Calculated properties

crystal  space group  functional  density of electronic states at εF [per eV per atom]
Zr2Cu3Ga  Fmmm  r²SCAN  0.69